Simulation summary

Within DFT-LDA, the Co impurity in a Σ3 [1$\bar{1}$0](112) symmetric tilt boundary of FCC Ir (on Ir sites, solute coverage 5.52 atoms/nm²) is found to have a magnetic moment of the Co solute of 1.27 μB.